DFT results

At the r2SCAN level, a cobalt dopant on a nickel site (site 1 of 4) in ScMn$_3$Ni$_8$ in P3m1, #156 (substituted fraction x = 1/24) shows an electronic density of states near the Fermi level (within about 0.4 eV) of 0.761 states/eV per atom, a spin polarization near the Fermi level of -49.52 %, a net spin magnetic moment per cell of 49.18 μB and a highest spin moment of any atom of 4.018 μB.
According to optPBE-vdW, Au2Zn2In in P4/mbm has an electronic density of states near the Fermi level (within about 0.4 eV) of 0.310 states/eV per atom.
According to r²SCAN+D3(BJ), a neutral sulfur vacancy defect in TiPtSTe$_3$ in P3m1, #156 (24-atom host supercell) has an electronic density of states near the Fermi level (within about 0.4 eV) of 0.329 states/eV per atom, a spin polarization near the Fermi level of 35.42 %, a net spin magnetic moment per cell of 2.337 μB and a highest spin moment of any atom of 0.722 μB.
At the optB86b-vdW level, NiCuAl$_2$ in Cm, #8 shows an electronic density of states near the Fermi level (within about 0.4 eV) of 0.528 states/eV per atom.
At the vdW-DF3-opt1 level, Hf3ZrRh2 in P4/mmm shows an electronic density of states near the Fermi level (within about 0.4 eV) of 0.855 states/eV per atom.
According to LDA, Hf3PtS4Te4 in P2/m has an electronic density of states near the Fermi level (within about 0.4 eV) of 0.288 states/eV per atom.
At the HSE06 level, a neutral magnesium vacancy defect (next to 10 Mg and 2 Ni) in Mg$_5$Ni in P$\bar{6}$2m, #189 (36-atom host supercell) shows an electronic density of states near the Fermi level (within about 0.4 eV) of 0.358 states/eV per atom.
At the r2SCAN level, Au substituting for Ni in Fe3Ni in I4/mmm (1 in 9) (remark: doubtful: two programs disagree under PBEsol) shows an electronic density of states near the Fermi level (within about 0.4 eV) of 0.630 states/eV per atom and a spin polarization near the Fermi level of -58.85 %.
According to r²SCAN+rVV10, VNi$_2$Al in P4/mmm, #123 has an electronic density of states near the Fermi level (within about 0.4 eV) of 0.857 states/eV per atom.
According to PBEsol, a gallium dopant on an arsenic site in Ni$_2$As in Fm$\bar{3}$m, #225 (25% Ga doping) has an electronic density of states near the Fermi level (within about 0.4 eV) of 0.703 states/eV per atom.
According to r2SCAN, Ag$_5$Pb$_2$O$_6$ in P$\bar{3}$1m, #162 has an electronic density of states near the Fermi level (within about 0.4 eV) of 0.103 states/eV per atom.
According to PBEsol, Sc$_7$Co$_2$Se$_2$ in Imm2, #44 has an electronic density of states near the Fermi level (within about 0.4 eV) of 0.866 states/eV per atom.